Simulation summary

KFeAuI₅ (C2/c) by r2SCAN+U+rVV10 => average Bader volume per K atom 24.0 Å3, average Bader volume per Fe atom 14.2 Å3, average Bader volume per Au atom 28.8 Å3, average Bader volume per I atom 50.1 Å3
Ta₃Ru (Pm-3n) by DFT (r2SCAN) => average Bader volume per Ta atom 15.6 Å3, average Bader volume per Ru atom 20.9 Å3
BaZn(BO₃)F (P-6) by DFT (r2SCAN) => average Bader volume per Ba atom 24.3 Å3, average Bader volume per Zn atom 9.5 Å3, average Bader volume per B atom 1.9 Å3, average Bader volume per O atom 15.1 Å3, average Bader volume per F atom 14.2 Å3
Ag₇Te₃Se (Cm) by r2SCAN+rVV10 => average Bader volume per Ag atom 20.8 Å3, average Bader volume per Te atom 31.2 Å3, average Bader volume per Se atom 25.4 Å3
MnFeAl4 (P4/mmm) by DFT (r2SCAN) => average Bader volume per Mn atom 17.3 Å3, average Bader volume per Fe atom 20.9 Å3, average Bader volume per Al atom 10.4 Å3
Ba₂OClF (P3m1) by r2SCAN+rVV10 => average Bader volume per Ba atom 26.5 Å3, average Bader volume per O atom 21.0 Å3, average Bader volume per Cl atom 33.7 Å3, average Bader volume per F atom 15.4 Å3
KCdCo₂Cl₈ (P-1) by r2SCAN+U+rVV10 => average Bader volume per K atom 23.2 Å3, average Bader volume per Cd atom 15.7 Å3, average Bader volume per Co atom 12.1 Å3, average Bader volume per Cl atom 29.5 Å3
Y₃Pt₈In (R3m) by DFT (r2SCAN) => average Bader volume per Y atom 14.5 Å3, average Bader volume per Pt atom 20.0 Å3, average Bader volume per In atom 18.6 Å3
Bi₃O₄Cl (C2/c) by DFT (r2SCAN) => average Bader volume per Bi atom 20.9 Å3, average Bader volume per O atom 14.8 Å3, average Bader volume per Cl atom 31.0 Å3
Ba₁₃Mg₂ (P-1) by DFT (r2SCAN) => average Bader volume per Ba atom 59.4 Å3, average Bader volume per Mg atom 67.9 Å3
SrTb₂O₄ (Pnma) by DFT (r2SCAN) => average Bader volume per Sr atom 16.4 Å3, average Bader volume per Tb atom 13.9 Å3, average Bader volume per O atom 14.8 Å3
LiCo(CO₃)₂·4H₂O (Cc) by r2SCAN+U+rVV10 => average Bader volume per Li atom 3.1 Å3, average Bader volume per Co atom 7.6 Å3, average Bader volume per H atom 1.9 Å3, average Bader volume per C atom 3.4 Å3, average Bader volume per O atom 17.0 Å3
CrHfTaO₆ (P4₂nm) by r2SCAN+U => average Bader volume per Cr atom 7.9 Å3, average Bader volume per Hf atom 9.9 Å3, average Bader volume per Ta atom 9.0 Å3, average Bader volume per O atom 12.7 Å3
CaScAg2 (P4/mmm) by DFT (r2SCAN) => average Bader volume per Ca atom 15.2 Å3, average Bader volume per Sc atom 12.2 Å3, average Bader volume per Ag atom 31.0 Å3
C26H10N4S4 (P-1) by r2SCAN+rVV10 => average Bader volume per C atom 9.8 Å3, average Bader volume per H atom 6.3 Å3, average Bader volume per N atom 22.4 Å3, average Bader volume per S atom 24.1 Å3
Ba₃Sc₄O₉ (R-3) by DFT (r2SCAN) => average Bader volume per Ba atom 23.2 Å3, average Bader volume per Sc atom 8.5 Å3, average Bader volume per O atom 14.1 Å3
NbCoRh (Cmcm) by DFT (r2SCAN) => average Bader volume per Nb atom 12.8 Å3, average Bader volume per Co atom 11.9 Å3, average Bader volume per Rh atom 17.0 Å3
Tl₃ThCl₇ (Cm) by r2SCAN+rVV10 => average Bader volume per Tl atom 31.6 Å3, average Bader volume per Th atom 19.9 Å3, average Bader volume per Cl atom 30.8 Å3
Y2Pt9Ge (P4/mmm) by DFT (r2SCAN) => average Bader volume per Y atom 12.1 Å3, average Bader volume per Pt atom 18.0 Å3, average Bader volume per Ge atom 12.0 Å3
LaYAg₄ (Cmmm) by DFT (r2SCAN) => average Bader volume per La atom 21.9 Å3, average Bader volume per Y atom 16.6 Å3, average Bader volume per Ag atom 24.5 Å3
PrIn₂Cl₅ (Pnma) by r2SCAN+rVV10 => average Bader volume per Pr atom 19.0 Å3, average Bader volume per In atom 27.7 Å3, average Bader volume per Cl atom 29.4 Å3
Ti3NbRh4 (Pmma) by DFT (r2SCAN) => average Bader volume per Ti atom 9.8 Å3, average Bader volume per Nb atom 13.7 Å3, average Bader volume per Rh atom 19.4 Å3
La2Ag2Sn3 (Cmcm) by DFT (r2SCAN) => average Bader volume per La atom 24.9 Å3, average Bader volume per Ag atom 22.0 Å3, average Bader volume per Sn atom 30.4 Å3
MnRhGeO₆ (P4₂nm) by r2SCAN+U => average Bader volume per Mn atom 6.7 Å3, average Bader volume per Rh atom 10.5 Å3, average Bader volume per Ge atom 6.0 Å3, average Bader volume per O atom 10.7 Å3